Simulation summary

the gas-phase addition MoO2F2 + SiH4 → Mo(SiH3O)(OH)F2 / CCSD(T)//ωB97X-D3(BJ) (remark: not checked against measurements) / reaction enthalpy at 298 K: -1.6 kJ/mol
W(110) whose terrace holds 3.5 I atoms per nm², etch step *WI + *I → WI2(g) (the W is an adatom, and takes I from the terrace), A = 1.13 nm² per surface cell / transition-state theory on r2SCAN+rVV10 (remark: not checked against measurements; another form of the site takes a further ligand with no barrier; the products lie above the transition state) / log10 of the rate constant of crossing the barrier in s⁻¹ (25 °C): 9.1 / log10 of the rate constant of crossing the barrier in s⁻¹ (250 °C): 10.6 / log10 of the rate constant of crossing the barrier in s⁻¹ (600 °C): 11.4
dissociative ionization of gas-phase AsO₂ by electron impact to give AsO⁺ + O + 2e⁻ / PBE0-D3(BJ)//ωB97X-D3(BJ) (remark: not checked against measurements) / thermochemical threshold energy at 0 K: 12.10 eV
[In(C₆H₁₂NO₄)(H₂O)₃]2+ cation in aqueous media, capped octahedral, singlet, ligand bound by 2 alcohol OH, 1 amine N and 1 carboxyl O, protonated at coordinated alcohol O ×2; ligand, in any protonation state: bicinate / B3LYP-D4/C-PCM with no outer waters / highest harmonic wavenumber: 3813 cm-1
HF₂⁻-induced Si-Si cleavage in water of the SiH₂-SiH₂ linkage in the cyclic a-Si model cluster SiH₂(SiH₂)₄, microsolvated by 3 extra waters, 1 mol/L etchant, associative route / B3LYP-D4/C-PCM (remark: this method missed its lab check; rough, as its top isn't a saddle) / Gibbs energy rise at 25 °C (between the two points that set ωB97M-V's barrier): 105.2 kJ/mol
SiF₂CH₃* → CH₃* + SiF₂* on Si-terminated PtSi(011) (lattice parameters b < a < c) / RPBE//rev-vdW-DF2 (remark: not checked against measurements) / reaction energy (each species adsorbed separately): -0.13 eV
chlorinated monoclinic HfO2(-111), with 2.3 terminal Cl and 6.9 bridging Cl per nm², one impact of a neutral 25 eV Ar atom, perpendicular impact on a slab at 0 K, lateral offsets of 0.48 Å from Cl lying 1.1 Å above the uppermost host atom and 1.72 Å from Hf lying 0.6 Å below it, depth positive below that atom / r2SCAN molecular dynamics (remark: one trajectory, not a mean) / distance from the projectile to its nearest atom (at 1.2 fs): 3.69 Å / distance from the projectile to its nearest atom (at 7.1 fs): 3.05 Å / distance from the projectile to its nearest atom (at 13 fs): 2.42 Å / distance from the projectile to its nearest atom (at 19.3 fs): 1.85 Å / distance from the projectile to its nearest atom (at 23.9 fs): 1.65 Å / distance from the projectile to its nearest atom (at 29.7 fs): 1.83 Å
alpha-cristobalite SiO₂ (101) surface, single silanol coverage 4.9 /nm², reaction O-SiMe2(NMe2)* + O3 → O-SiMe2(NMeCH2-OOOH)* (oxidant's insertion; following O-H* + SiMe2(NMe2)2 → O-SiMe2(NMe2)* + HNMe2; the grafted Si is bonded to one O of the surface), lateral cell area of 1.63 nm² / r2SCAN+rVV10 / Bader charge of the reacting C atom at the transition state: 0.39 e / Bader charge of the reacting H atom at the transition state: 0.28 e
NH3 adsorbed on diamond(100)-(2×1), with one H on each dimer atom, coverage 0.99 per nm², intact / RPBE-D3//r2SCAN+rVV10 (remark: not checked against measurements) / adsorption energy (negative if bound): -0.15 eV
In-Ga-Zn oxide (amorphous, 2:1:1 metal atomic ratio), Zn atom (bonded to 3 O and 1 H; to 4 O without the defect; 2.20 Å from the defect) at an O vacancy holding two H (charge 0; as two H on metals; the missing O was bonded to 2 In and 2 Zn; nearest metals Zn at 2.0 Å, In at 2.1 Å, In at 2.2 Å, Zn at 2.5 Å and Zn at 3.4 Å) / LAK on r2SCAN geometries (remark: such values missed their lab check; a learned potential made the glass) / quadrupole coupling C_Q of ⁶⁷Zn: 54.5 MHz
C15 SrPd₂, DFT-r2SCAN optimised crystal structure / r2SCAN with spin–orbit coupling / ballistic conductance per area (across the (001) plane): 0.235 ×10¹⁵ S/m² / ballistic conductance per area (across the (110) plane): 0.234 ×10¹⁵ S/m² / ballistic conductance per area (across the (111) plane): 0.242 ×10¹⁵ S/m²
adsorbate-free GaN(101̄0), etch step *NH2 + *NH → *N + NH3(g) (NH3 forming from NH2 and a neighbouring NH; once the site has reacted with 3 HF), 0.99 nm² slab model / transition-state theory on rev-vdW-DF2//r2SCAN+rVV10 (remark: not checked against measurements; the initial surface may have a lower form; the products lie above the transition state) / log10 of the rate constant of crossing the barrier in s⁻¹ (25 °C): -33.3 / log10 of the rate constant of crossing the barrier in s⁻¹ (250 °C): -13.0 / log10 of the rate constant of crossing the barrier in s⁻¹ (600 °C): -2.2
a-InGaZnO₄ surface with an areal OH density of 6.9 × 10¹⁴ cm⁻², reaction O-H* + SiHCl3 → O-SiHCl2* + HCl (first ligand exchange), lateral cell size 1.16 nm² / r2SCAN+rVV10 (remark: this method missed its lab check on barriers; a higher saddle may lie on the way; one patch of a glass that a learned potential made) / transition-state energy (relative to the separated reactants): -0.78 eV / reverse barrier (from the adsorbed products): 0.40 eV
bixbyite In₂O₃ (Ia3̄, cubic), substitutional bromine on the oxygen site / DD-RSH-CAM / distance from the Br atom to its nearest neighbour, In (charge +1): 2.46 Å / displacement of the Br atom from the lattice site (charge +1): 0.38 Å
V₃CAs (Cmcm, orthorhombic), r2SCAN-relaxed structure, a < c < b / r2SCAN + Boltzmann transport with a constant mean free path (remark: not checked against measurements) / transverse orbital magnetoresistance Δρ/ρ (averaged over three axes, with field times mean free path at 100 T nm): 2.2 % / transverse orbital magnetoresistance Δρ/ρ (averaged over three axes, with field times mean free path at 1000 T nm): 40 % / longitudinal orbital magnetoresistance Δρ/ρ (averaged over three axes, with field times mean free path at 100 T nm): 1.0 % / longitudinal orbital magnetoresistance Δρ/ρ (averaged over three axes, with field times mean free path at 1000 T nm): 18 %
aqueous Si(OSiH₃)(OH)₂-OSiH₃ + H₃PO₄ reaction (Si–O cleavage, SiO₂ cluster model), with 3 extra explicit water molecules and 1 M etchant, via an associative route other than the lowest route identified / LC-ωPBE-D3(BJ)/SMD//B3LYP-D4 (remark: this method missed its lab check) / Gibbs energy barrier at 25 °C (largest rise from the reactants or any minimum reached first): 76.9 kJ/mol
thermal ALD of Mo on Mo(110) using MoO₂F₂ and (CH₃)₂NNH₂, doses: 10 Pa for 2 s then 100 Pa for 10 s, with 5 s purges / a mean-field microkinetic model on r2SCAN+rVV10//rev-vdW-DF2 (worse than guessing on published processes) (remark: this model missed its lab check; saturation is unsure, as dense layers rebuild the surface; no growth of Mo; that may be false, as this functional puts deposition too far uphill) / net Mo growth per cycle (100 °C): 0.00 atoms/nm²
free-standing Hf₀.₅Zr₀.₅O₂ slab (parent phase: polar orthorhombic Pca21, orientation: (011), cation layers: 8), polar axis along c, alternating Hf and Zr planes, 4 H₂O adsorbed on each surface and 1 H⁺ transferred from the positive to the negative surface per 37 Å² cell / r2SCAN+rVV10 (remark: not checked against measurements) / polar displacement in the film's middle as a share of the bulk's (along the bulk's direction): 105 % / polar displacement of the cations relative to the anions in the film's middle (in-plane magnitude): 0.207 Å / polar displacement of the cations relative to the anions in the film's middle (toward the positive face): 0.223 Å
aqueous reaction with reactants SiF₃(OSiH₃) and H₂O₂ and products SiF₃(OOH) and SiH₃(OH), undissociated solutes at 1 mol L⁻¹ in pure water, no explicit solvent molecules / DLPNO-CCSD(T)/CBS//B3LYP-D4 plus ωB97M-V/SMD solvation (remark: checked against only a few measurements) / Gibbs energy of reaction at 25 °C: 43.8 kJ/mol
Cl-terminated Si₀.₅Ge₀.₅(100)-(2×1) (one Cl per dimer atom), recoil ejection of Cl from the surface, single trajectory, Cl bonded to 1 surface Si atom and 0.11 Å lower than the highest atom, given 5.278 eV of kinetic energy along the outward normal, 1.22 nm² supercell, T = 0 K / r2SCAN molecular dynamics / gain in potential energy (at 10.02 fs): 0.99 eV / gain in potential energy (at 22.23 fs): 2.22 eV / gain in potential energy (at 37.58 fs): 3.29 eV / gain in potential energy (at 58.19 fs): 4.15 eV / gain in potential energy (at 82.04 fs): 4.30 eV
amorphous In-Zn oxide (In:Zn = 1:2), O atom (bonded to 1 In and 2 Zn at 1.90 to 2.10 Å), defect-free, quenched sample 1 / r²SCAN (remark: such values missed their lab check; a learned potential made the glass) / quadrupole coupling C_Q of ¹⁷O: 3.56 MHz / field-gradient asymmetry η: 0.51
bare GaAs(110), band of the Hf-Cl stretch of Cl bonded to Hf (the higher in wavenumber of 2 such; one mode per cell) at the reacting site after the step HfCl4 → HfCl3* + Cl*, A_cell = 1.4 nm² / GGA-PBEsol (remark: not checked against measurements; the product may have lower forms) / infrared intensity (per cell, field normal to the surface): 26 km/mol
In-Ga-Zn oxide (amorphous, 1:1:2 metal atomic ratio), O atom (bonded to 1 In, 1 Ga and 2 Zn; 3.99 Å from the defect) at an O vacancy holding one H (charge +1; as H on metal; the missing O was bonded to 1 Ga and 2 Zn; nearest metals Zn at 1.7 Å, Zn at 1.8 Å, Ga at 2.6 Å, Zn at 3.1 Å and Ga at 3.2 Å) / r²SCAN (remark: not checked against measurements; a learned potential made the glass; without the cell's charged background, about 0.2 eV higher per unit of positive charge; with the core hole its sign may differ) / initial-state O 1s binding-energy shift (relative to its element's mean in the defect-free film): 0.23 eV / initial-state O 1s binding-energy shift (relative to the same atom without the defect): 0.01 eV
bare (111) face of copper, reaction [C4H4N]* + Hf(NMe2)4 → NMe2* + [C4H4N]Hf(NMe2)3* (Hf(NMe2)4 = tetrakis(dimethylamido)hafnium) at a full inhibitor layer of pyrrole (bound by pyrrole → C4H4N* + ½ H2; 4.0 per nm²), less one molecule per cell,, 1.48 nm² supercell, gas pressure 10 Pa / transition-state theory on rev-vdW-DF2//r2SCAN+rVV10 (remark: not checked against measurements; the product can fall back, so it assumes a further step that takes 1 s; with estimated vibrations) / log10 of the net rate per site in s⁻¹, ignoring competing reactions (150 °C): -6.3 / log10 of the net rate per site in s⁻¹, ignoring competing reactions (250 °C): -8.6 / log10 of the net rate per site in s⁻¹, ignoring competing reactions (350 °C): -10.2
orthorhombic (Pca2_1) ZrO₂(111) ferroelectric capacitor with N-terminated WN(0001) electrodes at zero bias, single-domain film of 6 cation layers, sharp interfaces, WN (NiAs structure) strained to the film lattice, P relative to cubic fluorite / LDA on r2SCAN+rVV10 geometries (remark: the same calculation in r2SCAN+rVV10 missed its lab check; an electrode reconstructed; includes any change in the interface's bonding) / change in the electron barrier on polarization switching (pointing away from the electrode minus toward it): 0.79 eV
the gas-phase reaction V(iPr)4 → VH(iPr)3 + propene / PBE0-D3(BJ) (remark: not checked against measurements) / reaction enthalpy at 298 K: 124.8 kJ/mol / reaction entropy at 298 K and 1 bar: 169 J/(mol K)
Mg in hcp Ru at the symmetric tilt grain boundary with boundary plane (112̄1) and rotation axis [11̄00], one Ru atom replaced by solute per 0.84 nm² of GB, 0.7 Å from the boundary plane / r²SCAN (remark: this method missed its lab check) / segregation energy from a substitutional site in bulk Ru (negative if bound): -0.60 eV
HfO₂ in the polar orthorhombic Pca2_1 structure doped with Si at 6.25% of cation sites and containing uncompensated O vacancies at 1.56% of O sites, fully relaxed, one Hf₃₀Si₂O₆₃ SQS, uniform switching through the tetragonal P4_2/nmc structure / r2SCAN+rVV10 (remark: this method missed its lab check; the tetragonal structure is distorted; real films switch at far lower fields) / intrinsic coercive field from the path's steepest slope (forward): 12.0 MV/cm / intrinsic coercive field from the path's steepest slope (backward): 8.9 MV/cm
Al/Co-terminated CoAl(110) with one Co atom 4.1 Å below the surface replaced by Mo / BEEF-vdW on rescaled rev-vdW-DF2 geometries (remark: the same calculation in rev-vdW-DF2 missed its lab check on pure metals) / substitution energy (Mo taken from solid Mo, Co returned to ferromagnetic solid Co): 2.28 eV
elementary step *PO → *O + *P on the Al/Sc-terminated (111) surface of Al₃Sc / rev-vdW-DF2 (remark: this method missed its lab check; the saddle has no imaginary mode on a rigid slab) / activation barrier from the adsorbed reactant: 0.26 eV
adsorbed C atoms on the Si-terminated RhSi(011) facet, MnP prototype, axis order b < a < c, lateral cell area: 1.58 nm² / r2SCAN+rVV10//rev-vdW-DF2 (remark: not checked against measurements; the surface itself rearranges; at best metastable in rev-vdW-DF2) / mean formation energy per adsorbate (10.7 per nm², against CH4(g) and H2(g)): 3.25 eV
adsorbate-free Si(100) with buckled Si-Si dimers in a p(2×2) arrangement, intact adsorbed SiMe2Cl2, adsorbed at a surface density of 0.85 × 10¹⁴ per cm² / r2SCAN on r2SCAN+rVV10 geometries (remark: at best metastable, as a reacted form is lower) / shift of the vacuum level by the adsorbate (relative to the adsorbate-free surface): -0.76 eV